Computed values

When ordered RhGa0.5Al0.5 (space group Fm-3m, cubic) is calculated with r2SCAN, the bulk modulus is 216 GPa.
We ran r2SCAN+U on Zn7Fe4Sn(PO4)8 (space group P1, triclinic) and found that its density is 4.03 g/cm³ and its energy above competing phases is 38 meV/atom.
When Ga35RuN36 (space group Cm) is calculated with r2SCAN, the density is 6.15 g/cm³, the energy above competing phases is 48 meV/atom and the cohesive energy is 4.45 eV/atom.
When the (0001) surface of Zr2CTe (space group P63/mmc) is calculated with r2SCAN, the adsorption energy of CO by r2SCAN is -1.687 eV.
When calcium titanium tin oxide (Ca8Ti15SnO40) (space group Cm, monoclinic) is calculated with r2SCANh, the calculated band gap with spin-orbit coupling is 4.31 eV, the density is 3.64 g/cm³ and the energy above competing phases is 41 meV/atom.
We ran RPBE on Mg4RhAg3 (space group P4/mmm) (compare: elements) and found that its band gap in RPBE is 0.00 eV.
When the (110) surface plane of hafnium technetium antimonide (HfTc2Sb) (space group Fm-3m, cubic) is calculated with r2SCAN+rVV10, the surface energy is 2.31 J/m².
When the (001) surface plane of silver cadmium indium sulfide (AgCd2InS4) (space group Cm, monoclinic) is calculated with r2SCAN+rVV10 (remark: may be polar), the surface energy is 0.63 J/m².